First-principles data

* aqueous cleavage of the Si-Si bond of SiF3-SiH2PH2 (a cluster model of phosphorus-doped silicon) by HF2⁻, 1 M etchant, 3 more waters treated explicitly, associative channel, distinct from the lowest-lying path found: ωB97M-V/SMD//B3LYP-D4 (remark: this method missed its lab check; rough, as a constrained structure stands in for a saddle) activation free energy at 25 °C (largest rise from the reactants or any earlier minimum) 57.0 kJ mol⁻¹
* the aqueous cleavage of the Si-N bond of Si(NH2)3-N(SiH3)2 (a cluster model of silicon nitride) by water (helped by acetic acid), 3 further explicit waters, etchant at 1 mol/L, associative path: PBE0-D3(BJ)/SMD//B3LYP-D4 (remark: this method missed its lab check; the change with temperature is unreliable; probably overstates the barrier, as another protonated group would leave first; ωB97M-V's Si-N barriers are far below those from measured etch rates) log10 of the Eyring rate constant per bond (s⁻¹) at 80 °C and 1 M etchant 4.0